Task: estimate the DFT-HSE06 result for the (0001) surface plane of trigonal Te (space group P3_121) (9.9 Å film).
Answer: work function 4.66 eV
As measured, Te (A8, P3121) has a work function of 4.76 eV (photoelectric).

Task: estimate the vdW-DF result for a (111) film of Ir (about 11 Å thick, with Rh for the outermost Ir).
Answer: work function 5.02 eV

Task: estimate the PBE+D3(BJ) result for a freestanding sheet of Zn2NCl (space group R3m) (2 layers) (remark: doubtful).
Answer: work function 3.69 eV

Q: What does DFT-PBEsol give for the (010) surface of α-Bi2Pd (space group C2/m) (6.4 Å film)?
A: The work function is 4.20 eV.

Task: estimate the LAK result for the (110) surface plane of calcium boride CaB6 (space group Pm-3m) (14.6 Å film).
Answer: work function 5.17 eV
When CaB6 (Pm-3m) is measured, the work function is 2.86 eV (Richardson constant 2.6 A/cm2K2).

Task: estimate the DFT-PBE result for the (110) surface plane of manganese antimonide MnSb4 (space group C2/m) (7.9 Å film).
Answer: work function 4.54 eV

Task: estimate the DFT-r2SCAN result for a substitutional Si impurity at the Sb site (Si_Sb) (3-fold site) in a sheet of Bi2Sb2SeTe2S3 (12.5% Si).
Answer: work function 4.73 eV

Task: estimate the DFT (LDA) result for the (110) surface plane of B2 PdCu (space group Pm-3m) (6.3 Å film).
Answer: work function 5.46 eV

Q: What does DFT-PBEsol give for the (10-10) surface of Mo3CP2 (space group R32) (4.7 Å film)?
A: The work function is 4.38 eV.

Task: estimate the DFT-PBE result for the (11-20) surface plane of WSiC2 (space group P3m1) (9.3 Å film).
Answer: work function 4.53 eV

Task: estimate the DFT-PBE result for the (100) surface plane of orthorhombic PdSi (11.1 Å film).
Answer: work function 4.81 eV

Task: estimate the DFT (LDA) result for a freestanding sheet of platinum telluride PtTe (space group R-3m) (3 layers).
Answer: work function 4.71 eV

Q: What does DFT-PBE give for the (100) surface plane of marcasite-type RuAs2 (space group Pnnm) (10.9 Å film)?
A: The work function is 4.81 eV.

Task: estimate the DFT-PBE result for the (111) surface plane of Ag-Zn compound Ag3Zn (space group Pm-3m) (4.6 Å film).
Answer: work function 4.36 eV

Q: What does DFT-PBEsol give for the (010) surface of PtNiGe2 (space group Pmc21) (11.9 Å film)?
A: The work function is 4.79 eV.

Q: What does DFT (LDA) give for the (110) surface of CoPdGeSi (space group P4mm) (9.3 Å film)?
A: The work function is 5.04 eV.